Simulation summary

InAuAs₂ (No. 12), (001) biaxial strain, ε = +0.8%
functional: GGA-PBEsol
V/N: 21.7 Å³ per atom

W3Co2Al3 (P-62m), +1.2% biaxial strain in the (11-20) plane
functional: GGA-PBEsol
mean density of states in a window of roughly ±0.2 eV centred on EF: 0.663 states/eV per atom
strain-induced change in total energy: 3.621 meV atom⁻¹
average of the two in-plane principal stresses (tension taken as positive): 3.562 GPa